DFT results

undercoordinated In with one dangling bond, two bonds to P and one to O near the interface of Al$_2$O$_3$-capped, In-terminated InP(001), 0.4 Å into the InP from interface 2, the lower cation-terminated (001) face of InP against Al2O3, total charge 0, reaction: In-H + H′2 → In-H′ + HH′ | r2SCAN (remark: one path at one site in one model; not checked against measurements) | initial-state energy E$_{IS}$ referenced to the isolated neutral passivated dangling bond and H$_2$(g): 0.07 eV | energy of the transition state with respect to a lone neutral passivated site and a free H$_2$ molecule: 0.71 eV
near-interface O dangling-bond defect backed by a single Si, for SiO$_2$ on Si(110), 5.7 Å into the amorphous SiO2 from interface 1, total charge 0, reaction: O-H + H′2 → O-H′ + HH′ | HISS (remark: one path at one site in one model; the same calculation in HSE06 missed its lab check) | initial-state energy E$_{IS}$ referenced to the isolated neutral passivated dangling bond and H$_2$(g): 0.06 eV | energy of the transition state with respect to a lone neutral passivated site and a free H$_2$ molecule: 3.06 eV | energy of the final configuration relative to an isolated uncharged passivated centre and one H$_2$ molecule in vacuum: 0.06 eV
threefold-coordinated Ge with a dangling bond, bonded to two Ge and one Si, near the interface of SiO$_2$ on strain-relaxed Si$_{0.25}$Ge$_{0.75}$(001), 0.5 Å into the Si0.25Ge0.75 from interface 2, total charge 0, reaction: Ge-H + H′2 → Ge-H′ + HH′ | HSE06 (remark: one path at one site in one model; this method missed its lab check) | initial-state energy E$_{IS}$ referenced to the isolated neutral passivated dangling bond and H$_2$(g): 0.07 eV | energy of the transition state with respect to a lone neutral passivated site and a free H$_2$ molecule: 3.03 eV | energy of the final configuration relative to an isolated uncharged passivated centre and one H$_2$ molecule in vacuum: 0.75 eV